crystal  symmetry  case  method  remark  conduction-band effective mass [m_0]
TiZrPb2O6  I4/m, no. 87  (001) plane strained biaxially by +1.5%  DFT (PBE)  doubtful: the result may have an error that comes from the set-up or the analysis  0.79
3R-CuInO2  -  external pressure of 1.5 GPa  DFT-LDA  -  0.50
CuAgAl2Cl8  P-4, no. 81  -  DFT (PBEsol)  -  0.43
LuYO3  R-3c, no. 167  -  DFT (PBEsol)  -  0.46
GeSi5N8  Pm, no. 6  [010] axis strained uniaxially by +1%  DFT (PBEsol)  -  0.48
Al4P3As  Amm2, no. 38  -  r2SCAN meta-GGA  -  0.31
In4Te2SeS  Pm, no. 6  -  DFT-LDA  -  0.22
Sb4S3Se3  P2_1/m, no. 11  (001) plane strained biaxially by -1%  PBE+D3(BJ)  -  0.38
YKO2  R-3m, no. 166  -  DFT (PBE)  -  0.71
MoAl6O12  R-3, no. 148  -  DFT-LDA  doubtful  6.02
Tl2As2HfS6  P-3, no. 147  -  DFT (PBE)  -  1.11
AlIn4P5  Cm, no. 8  -  PBEsol+D3(BJ)  -  0.09